Computed values

Q: What does r2SCAN+rVV10 on rescaled PBEsol geometries give for a step kink (close-packed steps, A/B alternating) on the (0001) surface of Ti (P6₃/mmc) (unreconstructed, from the vicinal (-1 3 -2 18) surface with kinks 7.2 Å apart and terraces 9.0 Å wide, mean of the A and B steps) (remark: this method missed its lab check; not converged with the slab's thickness or the k-mesh; run without spin, though a magnetic state lies lower)?
A: The kink creation energy is 90 meV, the average thermal kink spacing estimated at 25 °C for non-interacting kinks is 5.2 nm, the average thermal kink spacing estimated at 200 °C for non-interacting kinks is 1.6 nm and the average thermal kink spacing estimated at 400 °C for non-interacting kinks is 0.98 nm.